When Al5Pd4Ti in P4/mmm is calculated with r²SCAN, the density of states at the Fermi level is 0.34 per eV per atom.
When Mo4W2V5 in C2/m is calculated with r²SCAN, the density of states at the Fermi level is 0.70 per eV per atom.
We ran r²SCAN on Zn9AgRu2 in P4/mmm and found that its density of states at the Fermi level is 0.32 per eV per atom.
We ran r²SCAN on Na3BaO8 in I4/mmm and found that its density of states at the Fermi level is 0.48 per eV per atom.
We ran r²SCAN on PtRh in R-3m and found that its density of states at the Fermi level is 1.58 per eV per atom.
When Rh3Er2Ge in R-3m is calculated with r²SCAN, the density of states at the Fermi level is 0.52 per eV per atom.
We ran r²SCAN on Sn2Pd4LaSr in P-6m2 and found that its density of states at the Fermi level is 0.54 per eV per atom.
We ran r²SCAN on GaTiCo2 in Fm-3m and found that its density of states at the Fermi level is 0.26 per eV per atom.
We ran r²SCAN on BaIrAgGa2 in P4/mmm and found that its density of states at the Fermi level is 0.28 per eV per atom.
When Ni9MnZr2 in P4/mmm is calculated with r²SCAN, the density of states at the Fermi level is 0.40 per eV per atom.
We ran r²SCAN on CdNi4Tb in F-43m and found that its density of states at the Fermi level is 0.49 per eV per atom.
When Pb4BaK2 in C2/c is calculated with r²SCAN, the density of states at the Fermi level is 0.080 per eV per atom.
When Ag3Pd12Ge in P4/mmm is calculated with r²SCAN, the density of states at the Fermi level is 1.03 per eV per atom.
When Hf2Se3 in C2/c is calculated with r²SCAN, the density of states at the Fermi level is 0.41 per eV per atom.
When Sn2Rh2La in P4/nmm is calculated with r²SCAN, the density of states at the Fermi level is 0.63 per eV per atom.
We ran r²SCAN on Zn11CuCa in C2/m and found that its density of states at the Fermi level is 0.33 per eV per atom.
When Zn6Pt2Mn in C2/m is calculated with r²SCAN, the density of states at the Fermi level is 0.26 per eV per atom.
We ran r²SCAN on Heusler InPd2Sc and found that its density of states at the Fermi level is 0.48 per eV per atom.
When Ni3Sc2Si in P63/mmc is calculated with r²SCAN, the density of states at the Fermi level is 0.45 per eV per atom.
When GaIr3Sc4 in P4/mmm is calculated with r²SCAN, the density of states at the Fermi level is 0.38 per eV per atom.
When Zr2BaN3 in Immm is calculated with r²SCAN, the density of states at the Fermi level is 0.28 per eV per atom.
When InPdSr in C2/m is calculated with r²SCAN, the density of states at the Fermi level is 0.47 per eV per atom.
When In2AuAgSe4 in I-42m is calculated with r²SCAN+rVV10, the density of states at the Fermi level is 0.007 per eV per atom.
We ran r²SCAN on Cu4Pd3Ti2 in C2/m and found that its density of states at the Fermi level is 0.38 per eV per atom.